Computed values

DFT (r2SCAN) predicts that an O atom (bonded to 4 Zn; 3.87 Å from the defect) at an O vacancy (charge 0; the missing O was bonded to 1 In and 3 Zn; nearest metals In at 1.7 Å, Zn at 1.8 Å, Zn at 2.1 Å, Zn at 2.5 Å and In at 3.3 Å) in amorphous In-Zn oxide (In:Zn = 1:3) (remark: not checked against measurements; a learned potential made the glass; it may ionize in a larger cell; with the core hole its sign may differ) has an initial-state contribution to the O 1s binding energy shift from the average over O atoms in the defect-free film of -0.70 eV and a ΔEB(O 1s, initial state) with respect to the same site in the defect-free cell of -0.10 eV.

HSE06+D3(BJ) gives an O vacancy near the interface of amorphous SiO2 on monolayer MoS2 (4.1 Å into the amorphous SiO2 from interface 1, at a site bonded to 2 Si) (remark: one site in one model; one charge is only metastable; this method missed its lab check; includes rebonding) a mass-weighted distortion ΔQ (+1/0) of 13.7 amu^½ Å.

r²SCAN ΔSCF predicts that a Ga atom (neighbours O at 1.89, 1.90, 1.93 and 2.25 Å; H at 1.62 Å; nearest metal Zn at 2.91 Å; 1.62 Å from the defect) at an O vacancy holding two H (charge 0; as two H on metals; the missing O was bonded to 2 Ga and 1 Zn; nearest metals Ga at 1.7 Å, Zn at 2.6 Å, Ga at 2.6 Å, Ga at 3.1 Å and Ga at 3.1 Å) in amorphous In-Ga-Zn oxide (In:Ga:Zn = 1:2:1) (remark: not checked against measurements; a learned potential made the glass; includes a lasting rearrangement of the glass) has a Ga 2p XPS binding energy shift vs. the mean over Ga atoms in the defect-free film of 0.00 eV.

DFT (r2SCAN) gives one impact of a neutral 25 eV Ne atom on amorphous SiO2 surface with a free OH density of 1.4 nm⁻² (normal incidence, impact line 0.34 Å from an O atom 0.6 Å below the top and 1.46 Å from a Si atom 1.2 Å below the top, slab at 0 K) (remark: not checked against measurements; one trajectory, not a mean; a learned potential made the glass) an E_final − E_initial (relaxed slab + outgoing species at rest vs. untouched slab + free projectile) of 1.69 eV.

r²SCAN+rVV10 predicts that a parallel bilayer of GaSe-type AlSe on ZrS2 in AbC CaaC stacking (sites labeled bottom to top, uppercase for anions and lowercase for cations, strained to the same lattice parameter) (remark: not checked against measurements) has an energy relative to AbC AbbA stacking of 67.74 meV per unit cell, a perpendicular distance between facing atomic planes of neighbouring layers of 3.736 Å and an electrostatic potential step Δφ across the slab (vacuum above minus below) of 135.2 mV.

DFT (r2SCAN) gives copper interstitial at the Al-core 90-degree Shockley partial in aluminum arsenide in #216 (Burgers vector 1/6⟨112⟩, line along ⟨110⟩, glide plane (111), core structure: glide set, with the double-period reconstruction, one defect per 16.1 Å of line) (remark: this method missed its lab check in Si; includes the potential of a charged line, which depends on the cell) an Eb to the dislocation (Eb > 0 attractive), EF − E_VBM = 0.78 eV of 1.04 eV and an Eb to the dislocation (Eb > 0 attractive), EF − E_VBM = 1.29 eV of 1.04 eV.

optB88-vdW//rev-vdW-DF2 gives NH3(ads) → NH2(ads) + H(ads) on Al-terminated NiAl(100) (remark: the same calculation in rev-vdW-DF2 missed its lab check) a forward activation barrier from the adsorbed reactant of 0.79 eV and a transition-state energy referenced to the vapor-phase reactant of -0.50 eV.

ωB97X-D3(BJ) predicts that the reactant complex of the gas-phase abstraction Al(N(CH3)2)3 + F → Al(CH3NCH2)(N(CH3)2)2 + HF (doublet) has an entropy difference ΔS vs. free reactants (298 K, 1 bar) of -116.4 J/(mol K), a d(Al–F) of the additional bond between the reactants of 1.68 Å, a MBO(Al–F) for the additional bond between reactants 1 and 2 of 1.05, a q_Hirshfeld (first reactant fragment) of 0.33 e and a net spin population (α − β) on the first reactant moiety of 1.00.

DFT (r2SCAN) gives Mn substituting for Ni at the Σ5 (210)[001] symmetric tilt grain boundary in fluorite NiSi2 (area per solute atom of 1.30 nm²) (remark: not checked against measurements; the cut leaves faces that lie above the crystal's plain ones) a Rice-Wang embrittlement energy per solute atom, signed negative for embrittlers and positive for cohesion enhancers, solute at its lowest-energy site on either fracture surface of 0.38 eV, a solute-induced change in work of separation, with the solute at its most stable site on either fracture surface of 0.05 J m⁻² and a fracture-surface segregation energy, lowest over the sites of both surfaces, relative to substitutional solute in bulk NiSi2 (negative = attractive) of 0.54 eV.

transition-state theory on r²SCAN+rVV10 predicts that one N2 molecule in GeS2 glass (bottleneck of one cell, d(center–nearest atom) = 2.45 Å in the unperturbed host, guest–host d_min = 3.10 Å for N···S) (remark: not checked against measurements; a learned potential made the glass; the top is approximate, as no saddle converged; uncertain by an order of magnitude or more; a real film may be far more permeable) has a decimal logarithm of the permeability P (mol m⁻¹ s⁻¹ Pa⁻¹) of that simulation cell in the dilute-gas limit at 25 °C of -23.6, a decimal logarithm of the permeability P (mol m⁻¹ s⁻¹ Pa⁻¹) of that simulation cell in the dilute-gas limit at 200 °C of -20.3 and a decimal logarithm of the permeability P (mol m⁻¹ s⁻¹ Pa⁻¹) of that simulation cell in the dilute-gas limit at 400 °C of -18.5.

DFT (r2SCAN) predicts that interstitial F in NbB2 in P6/mmm (most stable site, F next to 1 B) (remark: the real crystal is probably full of vacancies, unlike this ideal one) has a shortest F-B interatomic distance of 1.55 Å and a distance from F to the nearest ideal B lattice site of 1.19 Å.

r²SCAN on HSE06 geometries gives Ga_{Al}-V_{Al} in w-aluminum nitride (charge -1, spin 1, about C1 symmetry, nucleus: Al with 4 N at 1.87 to 1.90 Å, 1.87 Å from the atom with the most spin) a ²⁷Al nuclear quadrupole coupling constant (NQCC) of 3.62 MHz and an atomic spin population (Voronoi partitioning) of -0.002 electrons.

HSE06 on r²SCAN geometries predicts that 4H-SiC (P63mc) with a substitutional S concentration of 3.0×10²¹/cm³ (6.25% of Si lattice sites) (periodic neutral impurity centers of C1h symmetry, pseudo-cubic site with a first shell of 4 C, pristine r2SCAN lattice vectors, non-SOC calculation) (remark: not checked against measurements; one dopant per cell can't show mixed charge states) has a free carriers per dopant in the host bands of 0.00.

r²SCAN ΔSCF on r²SCAN+rVV10 geometries gives a C atom (in C2H6Al; bonded to 3 H and Al, and to Ga of the surface) of reacted AlMe3 (split into C2H6Al (on Ga and O) and CH3 (on Ga)) on bare β-Ga2O3(010) (coverage 0.73 per nm²) (remark: not checked against measurements; the surface is metastable, as it has a lower form; other products may be lower) a C 1s core-level shift with respect to C bound to 3 H and Al in gaseous TMA of 1.19 eV, an initial-state C 1s binding-energy shift vs. C bound to 3 H and Al in gas-phase trimethylaluminum of 2.64 eV and a screening contribution to the C 1s CLS relative to gas-phase trimethylaluminum (C bonded to 3 H and Al) of -1.45 eV.

LDA on r²SCAN+rVV10 geometries gives a vacuum-separated ZrO2 (111) slab containing 6 cation planes and constructed from the non-centrosymmetric orthorhombic structure (space group Pca2_1) (P along c, +P face capped with 1 OH⁻ and −P face with 1 H⁺, 1 Sr substituting Zr plus 1 O vacancy per 46 Å² cell, dopants in the top cation layer of the −P face) (remark: the same calculation in r2SCAN+rVV10 missed its lab check; includes a lasting rearrangement of the host; the doped film is only metastable with the dopants in the middle) a ΔE_seg from the slab center, negative if favorable of -2.533 eV per Sr.

hybrid DFT (HSE06) predicts that a Si vacancy with added 3 H near the interface of pseudomorphic Si0.5Ge0.5 on Si(001) (at a depth of 3.4 Å in the Si from interface 1) (remark: one site in one model; not checked against measurements) has an energy released on binding 3 free H atoms at constant charge +1 of 9.04 eV, an energy released on binding 3 free H atoms at constant charge 0 of 9.01 eV, a binding energy relative to 3 free H atoms (positive if bound), Fermi level at the VBM of Si0.5Ge0.5 of 9.01 eV, a binding energy of 3 H atoms with respect to free atoms, positive for bound, Fermi level at the middle of the Si0.5Ge0.5 band gap of 8.85 eV and an E_bind (positive = bound) referenced to 3 H atoms in vacuum, EF = EC of Si0.5Ge0.5 of 8.43 eV.